Calculated properties

Q: What does r2SCAN+rVV10 give for tetragonal Al$_{2}$GeTe$_{4}$ (I-4, No. 82)?
A: The mean electron effective mass is 0.68 m_e.

Q: What does r2SCAN meta-GGA give for tetragonal magnesium ruthenium oxide Mg$_{2}$RuO$_{4}$ (P4$_{1}$22, No. 91)?
A: The mean electron effective mass is 26.00 m_e.

Task: estimate the r2SCAN+U result for LaCr(PO4)2 (P-3).
Answer: mean electron effective mass 10.00 m_e

Task: estimate the r2SCAN+rVV10 result for cubic Fr$_{2}$PCl$_{7}$ (Fm-3m, No. 225).
Answer: mean electron effective mass 0.46 m_e